RuIrCo2 in P4/mmm, no. 123 (lattice parameters set to TaIrCo2 values) was studied in DFT-PBEsol, where its magnetic moment equals 0.49 μB/atom.
CsMn2P2 in I4/mmm (-2.25% biaxial strain in the (110) plane) was studied in DFT (r2SCAN), where its magnetic moment equals 0.84 μB/atom.